At the r²SCAN+rVV10 shifted to the HSE06 gap level, C14H12ClNO2 (P-1) shows a refractive index at long wavelengths of 1.84, an electronic permittivity of 3.40, a refractive index at 589 nm of 1.91, a birefringence at long wavelengths of 0.487, a birefringence at 589 nm of 0.578 and a Abbe number of 16.
At the r²SCAN+rVV10 shifted to the HSE06 gap level, C2H8CuMoN2O4 (P2_1/c) shows a refractive index at long wavelengths of 1.77, an electronic permittivity of 3.15, a refractive index at 589 nm of 1.80, a birefringence at long wavelengths of 0.021, a birefringence at 589 nm of 0.025 and a Abbe number of 43.
According to r²SCAN shifted to the HSE06 gap + SOC, LiCa2BiSe4 (P2/m) has a refractive index at long wavelengths of 2.85, an electronic permittivity of 8.12, a refractive index at 589 nm of 3.50, a birefringence at long wavelengths of 0.145, a birefringence at 589 nm of 0.341 and an onset of direct absorption at 1 per μm of 1.79 eV.
At the r²SCAN shifted to the HSE06 gap level, Li3NpSb2Se6 (C2/m) shows a refractive index at long wavelengths of 3.11, an electronic permittivity of 9.65, a refractive index at 589 nm of 3.63, a birefringence at long wavelengths of 0.179, a birefringence at 589 nm of 0.295 and an onset of direct absorption at 1 per μm of 2.28 eV.
According to r²SCAN+rVV10 shifted to the HSE06 gap, AuCsSe2 (P4/mbm) has a refractive index at long wavelengths of 2.62, an electronic permittivity of 6.86, a refractive index at 589 nm of 3.21, a birefringence at long wavelengths of 0.786, a birefringence at 589 nm of 1.417 and an onset of direct absorption at 1 per μm of 2.16 eV.
According to r²SCAN+U shifted to the HSE06 gap, BNbNi2O6 (Pnma) has a refractive index at long wavelengths of 2.08, an electronic permittivity of 4.34, a refractive index at 589 nm of 2.14, a birefringence at long wavelengths of 0.133, a birefringence at 589 nm of 0.151 and a Abbe number of 28.
According to r²SCAN+U shifted to the HSE06 gap, Fe2O(BO3) (P21/c) has a refractive index at long wavelengths of 2.14, an electronic permittivity of 4.59, a refractive index at 589 nm of 2.21, a birefringence at long wavelengths of 0.130, a birefringence at 589 nm of 0.099 and an onset of direct absorption at 1 per μm of 1.40 eV.
At the r²SCAN+U shifted to the HSE06 gap level, Cr2O13V4 (P2_1/c) shows a refractive index at long wavelengths of 2.09, an electronic permittivity of 4.38, a refractive index at 589 nm of 2.19, a birefringence at long wavelengths of 0.039, a birefringence at 589 nm of 0.041 and a Abbe number of 15.